Computed values

Q: What does r2SCAN + spin-orbit coupling give for holes in KAlTe2 in I4/mcm?
A: The thermoelectric power (TEP) at 600 K with doping of 1e+18 per cubic centimetre is 670 μV/K, the thermoelectric power (TEP) at 600 K with doping of 1e+19 per cubic centimetre is 472 μV/K, the thermoelectric power (TEP) at 600 K with doping of 1e+20 per cubic centimetre is 277 μV/K and the thermoelectric power (TEP) at 600 K with doping of 1e+21 per cubic centimetre is 100 μV/K.

Task: estimate the r2SCAN + spin-orbit coupling result for conduction-band electrons in Ca$_{4}$PNSe in Cmcm.
Answer: thermoelectric power (TEP) at 600 K with doping of 1e+18 per cubic centimetre -484 μV/K, thermoelectric power (TEP) at 600 K with doping of 1e+19 per cubic centimetre -289 μV/K and thermoelectric power (TEP) at 600 K with doping of 1e+20 per cubic centimetre -119 μV/K

Q: What does HSE06 + spin-orbit coupling give for electrons in AuAsS in Pca21?
A: The thermoelectric power (TEP) at 600 K with doping of 1e+18 per cubic centimetre is -538 μV/K, the thermoelectric power (TEP) at 600 K with doping of 1e+19 per cubic centimetre is -343 μV/K, the thermoelectric power (TEP) at 600 K with doping of 1e+20 per cubic centimetre is -171 μV/K and the thermoelectric power (TEP) at 600 K with doping of 1e+21 per cubic centimetre is -67 μV/K.

Q: What does r2SCAN + spin-orbit coupling give for p-type carriers in BaBiVO$_{5}$ in P$\bar{1}$?
A: The thermoelectric power (TEP) at 600 K with doping of 1e+18 per cubic centimetre is 716 μV/K, the thermoelectric power (TEP) at 600 K with doping of 1e+19 per cubic centimetre is 518 μV/K, the thermoelectric power (TEP) at 600 K with doping of 1e+20 per cubic centimetre is 321 μV/K and the thermoelectric power (TEP) at 600 K with doping of 1e+21 per cubic centimetre is 133 μV/K.

Task: estimate the HSE06 + spin-orbit coupling result for conduction-band electrons in ordered Ga$_{0.25}$Al$_{0.75}$N in Cm.
Answer: thermoelectric power (TEP) at 600 K with doping of 1e+18 per cubic centimetre -422 μV/K, thermoelectric power (TEP) at 600 K with doping of 1e+19 per cubic centimetre -230 μV/K and thermoelectric power (TEP) at 600 K with doping of 1e+20 per cubic centimetre -79 μV/K

Q: What does r2SCAN + spin-orbit coupling give for p-type carriers in Zr$_{2}$FePdBi$_{2}$ in I$\bar{4}$2d (remark: The undoped crystal's own electrons and holes change the coefficient by 10 μV/K or more up to 10¹⁸ per cm³ at 600 K and up to 10¹⁹ at 900 K, and the second set's often at heavier doping and lower temperature too. Those values, of which some even have their sign reversed, hang on the gap, and on giving electrons and holes the same relaxation time. HSE06 gives these bands a gap of 1.00 eV)?
A: The thermoelectric power (TEP) at 600 K with doping of 1e+18 per cubic centimetre is 667 μV/K, the thermoelectric power (TEP) at 600 K with doping of 1e+19 per cubic centimetre is 586 μV/K, the thermoelectric power (TEP) at 600 K with doping of 1e+20 per cubic centimetre is 390 μV/K and the thermoelectric power (TEP) at 600 K with doping of 1e+21 per cubic centimetre is 200 μV/K.

Task: estimate the HSE06 + spin-orbit coupling result for electrons in Zn(N3)2 in C2.
Answer: thermoelectric power (TEP) at 600 K with doping of 1e+18 per cubic centimetre -682 μV/K, thermoelectric power (TEP) at 600 K with doping of 1e+19 per cubic centimetre -484 μV/K, thermoelectric power (TEP) at 600 K with doping of 1e+20 per cubic centimetre -286 μV/K and thermoelectric power (TEP) at 600 K with doping of 1e+21 per cubic centimetre -93 μV/K

Q: What does HSE06 + spin-orbit coupling give for conduction-band electrons in ordered ZnSn$_{0.5}$Ge$_{0.5}$N$_{2}$ in Pmn2$_{1}$?
A: The thermoelectric power (TEP) at 600 K with doping of 1e+18 per cubic centimetre is -361 μV/K, the thermoelectric power (TEP) at 600 K with doping of 1e+19 per cubic centimetre is -176 μV/K and the thermoelectric power (TEP) at 600 K with doping of 1e+20 per cubic centimetre is -55 μV/K.

Task: estimate the HSE06 + spin-orbit coupling result for p-type carriers in strontium azide (Sr(N$_{3}$)$_{2}$) in Fddd (remark: The holes are so heavy that they may hop rather than move in bands, which the calculation assumes).
Answer: thermoelectric power (TEP) at 600 K with doping of 1e+18 per cubic centimetre 836 μV/K, thermoelectric power (TEP) at 600 K with doping of 1e+19 per cubic centimetre 638 μV/K, thermoelectric power (TEP) at 600 K with doping of 1e+20 per cubic centimetre 439 μV/K and thermoelectric power (TEP) at 600 K with doping of 1e+21 per cubic centimetre 241 μV/K

Q: What does r2SCAN + spin-orbit coupling give for electrons in SrSiTeO6 in P312?
A: The thermoelectric power (TEP) at 600 K with doping of 1e+18 per cubic centimetre is -514 μV/K, the thermoelectric power (TEP) at 600 K with doping of 1e+19 per cubic centimetre is -318 μV/K, the thermoelectric power (TEP) at 600 K with doping of 1e+20 per cubic centimetre is -141 μV/K and the thermoelectric power (TEP) at 600 K with doping of 1e+21 per cubic centimetre is -40 μV/K.

Q: What does HSE06 + spin-orbit coupling give for p-type carriers in SrSnSe$_{2}$ in Cm?
A: The thermoelectric power (TEP) at 600 K with doping of 1e+18 per cubic centimetre is 406 μV/K, the thermoelectric power (TEP) at 600 K with doping of 1e+19 per cubic centimetre is 220 μV/K and the thermoelectric power (TEP) at 600 K with doping of 1e+20 per cubic centimetre is 99 μV/K.

Q: What does r2SCAN + spin-orbit coupling give for p-type carriers in RbAgF$_{3}$ in I4/mcm (remark: The undoped crystal's own electrons and holes change the coefficient by 10 μV/K or more up to 10²¹ per cm³ at 300 K, up to 10²¹ at 600 K and up to 10²¹ at 900 K, and the second set's often at heavier doping and lower temperature too. Those values, of which some even have their sign reversed, hang on the overlap, and on giving electrons and holes the same relaxation time. r2SCAN can close a real gap. HSE06 gives these bands no gap)?
A: The thermoelectric power (TEP) at 600 K with doping of 1e+18 per cubic centimetre is -8 μV/K, the thermoelectric power (TEP) at 600 K with doping of 1e+19 per cubic centimetre is -8 μV/K, the thermoelectric power (TEP) at 600 K with doping of 1e+20 per cubic centimetre is -8 μV/K and the thermoelectric power (TEP) at 600 K with doping of 1e+21 per cubic centimetre is 0 μV/K.

Q: What does HSE06 + spin-orbit coupling give for p-type carriers in ScAuSi in P$\bar{6}$m2?
A: The thermoelectric power (TEP) at 600 K with doping of 1e+18 per cubic centimetre is -3 μV/K, the thermoelectric power (TEP) at 600 K with doping of 1e+19 per cubic centimetre is -2 μV/K, the thermoelectric power (TEP) at 600 K with doping of 1e+20 per cubic centimetre is 3 μV/K and the thermoelectric power (TEP) at 600 K with doping of 1e+21 per cubic centimetre is 14 μV/K.

Q: What does r2SCAN + spin-orbit coupling give for conduction-band electrons in C$_{20}$H$_{26}$O$_{16}$Zn$_{2}$ in P$\bar{1}$?
A: The thermoelectric power (TEP) at 600 K with doping of 1e+18 per cubic centimetre is -694 μV/K, the thermoelectric power (TEP) at 600 K with doping of 1e+19 per cubic centimetre is -496 μV/K, the thermoelectric power (TEP) at 600 K with doping of 1e+20 per cubic centimetre is -296 μV/K and the thermoelectric power (TEP) at 600 K with doping of 1e+21 per cubic centimetre is -82 μV/K.

Task: estimate the HSE06 + spin-orbit coupling result for electrons in Zr2NiAs2 in P63/mmc.
Answer: thermoelectric power (TEP) at 600 K with doping of 1e+18 per cubic centimetre -25 μV/K, thermoelectric power (TEP) at 600 K with doping of 1e+19 per cubic centimetre -25 μV/K, thermoelectric power (TEP) at 600 K with doping of 1e+20 per cubic centimetre -26 μV/K and thermoelectric power (TEP) at 600 K with doping of 1e+21 per cubic centimetre -33 μV/K

Task: estimate the HSE06 + spin-orbit coupling result for holes in BaP10 in Cmc21.
Answer: thermoelectric power (TEP) at 600 K with doping of 1e+18 per cubic centimetre 670 μV/K, thermoelectric power (TEP) at 600 K with doping of 1e+19 per cubic centimetre 472 μV/K, thermoelectric power (TEP) at 600 K with doping of 1e+20 per cubic centimetre 278 μV/K and thermoelectric power (TEP) at 600 K with doping of 1e+21 per cubic centimetre 105 μV/K

Q: What does HSE06 + spin-orbit coupling give for p-type carriers in KNaMoO$_{2}$F$_{4}$ in P4/nmm (remark: The holes are so heavy that they may hop rather than move in bands, which the calculation assumes)?
A: The thermoelectric power (TEP) at 600 K with doping of 1e+18 per cubic centimetre is 821 μV/K, the thermoelectric power (TEP) at 600 K with doping of 1e+19 per cubic centimetre is 622 μV/K, the thermoelectric power (TEP) at 600 K with doping of 1e+20 per cubic centimetre is 424 μV/K and the thermoelectric power (TEP) at 600 K with doping of 1e+21 per cubic centimetre is 225 μV/K.

Task: estimate the HSE06 + spin-orbit coupling result for electrons in CuBeGaSe3 in Cm.
Answer: thermoelectric power (TEP) at 600 K with doping of 1e+18 per cubic centimetre -428 μV/K, thermoelectric power (TEP) at 600 K with doping of 1e+19 per cubic centimetre -251 μV/K and thermoelectric power (TEP) at 600 K with doping of 1e+20 per cubic centimetre -133 μV/K

Task: estimate the HSE06 + spin-orbit coupling result for p-type carriers in hexagonal magnesium diboride.
Answer: thermoelectric power (TEP) at 600 K with doping of 1e+18 per cubic centimetre 5 μV/K, thermoelectric power (TEP) at 600 K with doping of 1e+19 per cubic centimetre 5 μV/K, thermoelectric power (TEP) at 600 K with doping of 1e+20 per cubic centimetre 5 μV/K and thermoelectric power (TEP) at 600 K with doping of 1e+21 per cubic centimetre 5 μV/K

Task: estimate the HSE06 + spin-orbit coupling result for conduction-band electrons in antifluorite rubidium monoxide.
Answer: thermoelectric power (TEP) at 600 K with doping of 1e+18 per cubic centimetre -456 μV/K, thermoelectric power (TEP) at 600 K with doping of 1e+19 per cubic centimetre -262 μV/K and thermoelectric power (TEP) at 600 K with doping of 1e+20 per cubic centimetre -98 μV/K

Q: What does r2SCAN + spin-orbit coupling give for conduction-band electrons in Sr$_{2}$SiS$_{4}$ in P2$_{1}$/m?
A: The thermoelectric power (TEP) at 600 K with doping of 1e+18 per cubic centimetre is -585 μV/K, the thermoelectric power (TEP) at 600 K with doping of 1e+19 per cubic centimetre is -388 μV/K, the thermoelectric power (TEP) at 600 K with doping of 1e+20 per cubic centimetre is -200 μV/K and the thermoelectric power (TEP) at 600 K with doping of 1e+21 per cubic centimetre is -69 μV/K.

Q: What does HSE06 + spin-orbit coupling give for electrons in La2Ti2O5S2 in I4/mmm?
A: The thermoelectric power (TEP) at 600 K with doping of 1e+18 per cubic centimetre is -628 μV/K, the thermoelectric power (TEP) at 600 K with doping of 1e+19 per cubic centimetre is -430 μV/K, the thermoelectric power (TEP) at 600 K with doping of 1e+20 per cubic centimetre is -233 μV/K and the thermoelectric power (TEP) at 600 K with doping of 1e+21 per cubic centimetre is -57 μV/K.

Task: estimate the HSE06 + spin-orbit coupling result for p-type carriers in CuNb$_{3}$O$_{8}$ in P2$_{1}$/c (remark: The holes are so heavy that they may hop rather than move in bands, which the calculation assumes).
Answer: thermoelectric power (TEP) at 600 K with doping of 1e+18 per cubic centimetre 793 μV/K, thermoelectric power (TEP) at 600 K with doping of 1e+19 per cubic centimetre 594 μV/K, thermoelectric power (TEP) at 600 K with doping of 1e+20 per cubic centimetre 396 μV/K and thermoelectric power (TEP) at 600 K with doping of 1e+21 per cubic centimetre 196 μV/K

Q: What does HSE06 + spin-orbit coupling give for p-type carriers in Ag$_{3}$TaSe$_{2}$S$_{2}$ in Cmm2?
A: The thermoelectric power (TEP) at 600 K with doping of 1e+18 per cubic centimetre is 642 μV/K, the thermoelectric power (TEP) at 600 K with doping of 1e+19 per cubic centimetre is 446 μV/K, the thermoelectric power (TEP) at 600 K with doping of 1e+20 per cubic centimetre is 264 μV/K and the thermoelectric power (TEP) at 600 K with doping of 1e+21 per cubic centimetre is 115 μV/K.

Q: What does HSE06 + spin-orbit coupling give for conduction-band electrons in TeSe$_{2}$ in R$\bar{3}$m?
A: The thermoelectric power (TEP) at 600 K with doping of 1e+18 per cubic centimetre is -180 μV/K, the thermoelectric power (TEP) at 600 K with doping of 1e+19 per cubic centimetre is -187 μV/K and the thermoelectric power (TEP) at 600 K with doping of 1e+20 per cubic centimetre is -79 μV/K.

Q: What does HSE06 + spin-orbit coupling give for p-type carriers in La$_{3}$AlS$_{6}$ in Cmc2$_{1}$?
A: The thermoelectric power (TEP) at 600 K with doping of 1e+18 per cubic centimetre is 651 μV/K, the thermoelectric power (TEP) at 600 K with doping of 1e+19 per cubic centimetre is 453 μV/K, the thermoelectric power (TEP) at 600 K with doping of 1e+20 per cubic centimetre is 257 μV/K and the thermoelectric power (TEP) at 600 K with doping of 1e+21 per cubic centimetre is 81 μV/K.

Task: estimate the r2SCAN + spin-orbit coupling result for conduction-band electrons in YbIn$_{2}$Se$_{4}$ in Cccm (remark: The undoped crystal's own electrons and holes change the coefficient by 10 μV/K or more up to 10²⁰ per cm³ at 300 K, up to 10²¹ at 600 K and up to 10²¹ at 900 K, and the second set's often at heavier doping and lower temperature too. Those values hang on the overlap, and on giving electrons and holes the same relaxation time. r2SCAN can close a real gap. HSE06 gives these bands a gap of 0.88 eV).
Answer: thermoelectric power (TEP) at 600 K with doping of 1e+18 per cubic centimetre -76 μV/K, thermoelectric power (TEP) at 600 K with doping of 1e+19 per cubic centimetre -76 μV/K, thermoelectric power (TEP) at 600 K with doping of 1e+20 per cubic centimetre -74 μV/K and thermoelectric power (TEP) at 600 K with doping of 1e+21 per cubic centimetre -57 μV/K

Task: estimate the r2SCAN + spin-orbit coupling result for p-type carriers in Cd$_{2}$OS in Cm (remark: The undoped crystal's own electrons and holes change the coefficient by 10 μV/K or more up to 10¹⁸ per cm³ at 600 K and up to 10¹⁹ at 900 K, and the second set's often at heavier doping and lower temperature too. Those values, of which some even have their sign reversed, hang on the gap, and on giving electrons and holes the same relaxation time. r2SCAN usually makes a gap too narrow. HSE06 gives these bands a gap of 1.19 eV).
Answer: thermoelectric power (TEP) at 600 K with doping of 1e+18 per cubic centimetre 506 μV/K, thermoelectric power (TEP) at 600 K with doping of 1e+19 per cubic centimetre 476 μV/K, thermoelectric power (TEP) at 600 K with doping of 1e+20 per cubic centimetre 282 μV/K and thermoelectric power (TEP) at 600 K with doping of 1e+21 per cubic centimetre 100 μV/K

Q: What does r2SCAN + spin-orbit coupling give for holes in BaGeTeO6 in P-31c (remark: The holes are so heavy that they may hop rather than move in bands, which the calculation assumes)?
A: The thermoelectric power (TEP) at 600 K with doping of 1e+18 per cubic centimetre is 834 μV/K, the thermoelectric power (TEP) at 600 K with doping of 1e+19 per cubic centimetre is 636 μV/K, the thermoelectric power (TEP) at 600 K with doping of 1e+20 per cubic centimetre is 437 μV/K and the thermoelectric power (TEP) at 600 K with doping of 1e+21 per cubic centimetre is 239 μV/K.

Task: estimate the HSE06 + spin-orbit coupling result for electrons in BaSrPdO3 in C2/m.
Answer: thermoelectric power (TEP) at 600 K with doping of 1e+18 per cubic centimetre -664 μV/K, thermoelectric power (TEP) at 600 K with doping of 1e+19 per cubic centimetre -466 μV/K, thermoelectric power (TEP) at 600 K with doping of 1e+20 per cubic centimetre -269 μV/K and thermoelectric power (TEP) at 600 K with doping of 1e+21 per cubic centimetre -86 μV/K

Task: estimate the HSE06 + spin-orbit coupling result for conduction-band electrons in BaMg$_{2}$Sb$_{2}$ in P$\bar{3}$m1.
Answer: thermoelectric power (TEP) at 600 K with doping of 1e+18 per cubic centimetre -606 μV/K, thermoelectric power (TEP) at 600 K with doping of 1e+19 per cubic centimetre -408 μV/K, thermoelectric power (TEP) at 600 K with doping of 1e+20 per cubic centimetre -218 μV/K and thermoelectric power (TEP) at 600 K with doping of 1e+21 per cubic centimetre -69 μV/K

Task: estimate the HSE06 + spin-orbit coupling result for holes in CaAlSiH in P3m1.
Answer: thermoelectric power (TEP) at 600 K with doping of 1e+18 per cubic centimetre 488 μV/K, thermoelectric power (TEP) at 600 K with doping of 1e+19 per cubic centimetre 294 μV/K, thermoelectric power (TEP) at 600 K with doping of 1e+20 per cubic centimetre 134 μV/K and thermoelectric power (TEP) at 600 K with doping of 1e+21 per cubic centimetre 68 μV/K